Formula  Case  Method  Direction-independent on-site spring constant k of aluminum [eV/Å²]
3C-SiC  substitutional aluminum impurity at the silicon site (Al_Si), charge state -1  DFT-HSE06  20.4